Computed values

When BCoH4Pd14Tl5 (P4/m) is calculated with DFT-r2SCAN, the maximum magnetic moment on an individual atom is 1.24 μB, the saturation magnetic polarisation J_s is 0.00 T, the spin polarization ratio at the Fermi energy (absolute value) is 0.00 % and the E(lowest non-FM order) − E(FM) is -79 meV per magnetic atom.
When AsF3MnPt2 (Imma) is calculated with r2SCAN+rVV10 (remark: the magnetic order is undecided), the net spin moment is 0.58 μB/atom.